Calculated properties

Compound, Theory, Remark, Segregation energy from the same defect in bulk NiSi (negative if bound) [eV]
diffusion of the Ni self-interstitial along the (111) twin boundary in MnP-type NiSi, RPBE, not checked against measurements, -1.07